| formula | case | method | mean bond length from Ti to the ligand's phenolic O [Å] | mean bond length from Ti to the ligand's carbonyl O [Å] | mean bond length ⟨Ti–OH⟩ [Å] | average Ti–O distance to the coordinated water molecules [Å] | number of solute–outer water hydrogen bonds with the solute as donor | total number of HBs accepted from the outer solvating waters |
|---|---|---|---|---|---|---|---|---|
| [Ti(C6H5O3)(OH)3(H2O)] (solvent: water) | octahedral, singlet, ligand bound by 1 carbonyl O and 1 phenolic O; ligand, in any protonation state: maltolate | B3LYP-D4/C-PCM with 12 explicit outer waters | 2.038 | 2.136 | 1.848 | 2.266 | 4 | 5 |